First-principles data

In the lab, ZrC (Fm-3m) shows a work function of 3.8 eV. Within GGA-PBE, the (001) surface of rock-salt ZrC (space group Fm-3m) (9.3 Å film) is found to have a work function Φ of 3.9 eV.

Experiment gives YB12 (Fm-3m) a work function of 4.6 eV. Within GGA-PBE, the YB12(001) surface (space group Fm-3m) (3.7 Å film) is found to have a work function Φ of 5.8 eV.

In the lab, MoC (phase not stated) shows a work function of 3.8 eV. the MoC(10-10) surface (space group P63/mmc) (10.1 Å film) was studied in rVV10, where its work function Φ equals 4.7 eV.

Within GGA-PBEsol, the (100) surface of CaBGeP (space group P4/nmm) (8.0 Å film) is found to have a work function Φ of 3.7 eV.

the Fe2SrO3(100) surface (space group Cmmm) (3.8 Å film) was studied in GGA-PBEsol, where its work function Φ equals 3.3 eV.

Experimentally, Al3Ta (phase not stated) has a work function of 3 eV (1500 K, approximate). the D022 Al3Ta(100) surface (space group I4/mmm) (3.8 Å film) was studied in GGA-PBEsol, where its work function Φ equals 4.3 eV.

A sheet of Ti2S2TeSe was studied in GGA-PBEsol (remark: doubtful), where its work function Φ equals 5.2 eV.

the Pd2LiSb(110) surface (space group Fm-3m) (9.0 Å film) was studied in GGA-PBE, where its work function Φ equals 4.2 eV.

Within DFT-LDA, the IrRu(11-20) surface (space group P-6m2) (6.8 Å film) is found to have a work function Φ of 4.6 eV.

The (101) surface of LaMn2Si2 (space group I4/mmm) (7.5 Å film) was studied in GGA-PBE, where its work function Φ equals 4.4 eV.

Within GGA-PBE, the NiCo2Si6(100) surface (space group Immm) (3.8 Å film) is found to have a work function Φ of 4.7 eV.

Within r2SCAN+rVV10, the (110) surface of RuGe (space group Pm-3m) (4.2 Å film) (remark: doubtful) is found to have a work function Φ of 4.7 eV.

Within r²SCAN, the CrNbHfN3(11-20) surface (space group P3m1) (7.9 Å film) (remark: doubtful) is found to have a work function Φ of 3.5 eV.

Within GGA-PBEsol, the (110) surface of HfZrN2 (space group P4/mmm) (4.6 Å film) is found to have a work function Φ of 2.8 eV.

Within revPBE, the NbTiO4(100) surface (space group I-4m2) (3.9 Å film) is found to have a work function Φ of 3.6 eV.

Within GGA-PBEsol, a thin (001)-oriented layer of WSi2 (about 8 Å thick, with Ge for the outermost Si) is found to have a work function Φ of 4.5 eV.